crystal	space group	system	theory	remark	result
Mg4La2PtAg	Amm2	(110) surface, 5.8 Å film	r2SCAN meta-GGA	-	surface energy σ 1.08 J/m²
Au3Cu7Ga4	P-1	neutral copper vacancy (VCu) (next to 1 Au, 6 Cu and 4 Ga), 28-atom cell, chemical potentials of the pure elements	HSE06 hybrid DFT	doubtful: it includes the strain energy of another functional's geometry	defect formation energy 0.24 eV
(311) fcc Pd surface	-	3.5 Å thick	HSE06 hybrid DFT	-	DOS near EF (about ±0.2 eV) 1.103 states/eV per atom
NaBa2O6I	Fm-3m	-	r2SCAN meta-GGA	-	calculated direct band gap 3.256 eV
(010) Ti2W surface	P21/m	4.5 Å thick	DFT (PBEsol)	-	surface energy σ 2.31 J/m²
(110) V5Mo4 surface	I4/mmm	12.9 Å thick	HSE06 hybrid DFT	-	calculated band gap 0.00 eV
TlKS	Pnma	-	optB88-vdW	doubtful: it relaxed to a cell whose proportions differ from the given one's by over 8%	enthalpy of formation -0.96 eV atom⁻¹
Ca2Sn2AsP	P4mm	-	OFR2	doubtful: it includes the strain energy of another functional's geometry	enthalpy of formation -0.79 eV atom⁻¹
Hf5NbN6	P-6m2	neutral hydrogen interstitial defect (H(i)), 48-atom cell, chemical potentials of the pure elements	r²SCAN+SOC	doubtful: it includes the strain energy of another functional's geometry	defect formation energy 0.27 eV
TiMo2Ge6	C222	germanium-site silicon (SiGe) (next to 5 Ge, 2 Mo and 3 Ti), 1 out of 24	vdW-DF2	-	DOS near EF (about ±0.4 eV) 0.415 states/eV per atom
LaZrTe3	C2/m	W substituting for Zr, 1 in 6	r2SCAN meta-GGA	-	DOS near EF (about ±0.4 eV) 0.386 states/eV per atom
(010) Nb2Te3 surface	P21/m	8.9 Å thick	HSE06 hybrid DFT	-	calculated band gap 0.00 eV
In2Sb4Se4Te5	Cm	two-dimensional structure, 1L	PBEsol+D3(BJ)	doubtful	electron affinity (EA) 4.62 eV
AuCuGa2O4	P-6m2	copper-site silver (AgCu), 1 out of 4	DFT (PBEsol)	-	energy of substitution 0.51 eV
Y2C3N6	R-3c	yttrium-site indium (InY), 1 out of 8	PET-OMat-S (machine-learned potential)	-	energy of substitution 5.01 eV
NaLaFeWO6	P21	Zr substituting for La, 1 in 4	r²SCAN+rVV10	-	DOS near EF (about ±0.4 eV) 0.165 states/eV per atom; degree of spin polarisation around EF -96.23 %; total magnetic moment per cell 15 μB; maximum atom-resolved spin moment 3.532 μB
AuGaS2	Ibam	-	r²SCAN+D3(BJ)	-	enthalpy of formation -0.60 eV atom⁻¹
(010) CsRbTlBi surface	Imm2	12.5 Å thick	HSE06 hybrid DFT	-	calculated direct band gap 0.418 eV
(110) Ti2TaGe surface	P4/mmm	11.7 Å thick	r²SCAN+SOC	-	DOS near EF (about ±0.2 eV) 0.878 states/eV per atom
Y4Ru2Ag	-	(0001) slab, film thickness ~8 Å, plane indexed on the ordered lattice, La replacing the outermost Y atoms	optPBE-vdW	-	DOS near EF (about ±0.2 eV) 0.557 states/eV per atom
Ti2Co	-	(001) film, about 10 Å thick ({100} on the underlying cubic axes), with V for the outermost Ti	WC	doubtful	WF 4.34 eV
MnCo3B2	Fmm2	-	HSE06 hybrid DFT	-	calculated band gap 0.00 eV
(11-20) Pb3Sn2Se5 surface	R-3m	4.3 Å thick	HSE06 hybrid DFT	-	calculated direct band gap 1.867 eV
Ag8In3	C2/m	(110) surface, 11.2 Å film	r2SCAN meta-GGA	-	average distance from each atom to its closest neighbor 2.834 Å; vertical distance between the film's topmost and bottommost nuclei 10.43 Å; minimum atomic pair distance r_min 2.777 Å